{"compound": "LaNi2B2C", "space_group": "I4/mmm", "system": "on the lattice of LaIr2B2C", "method": "DFT (r2SCAN)", "electronic density of states near the Fermi level (within about 0.2 eV) [states/eV per atom]": 0.458}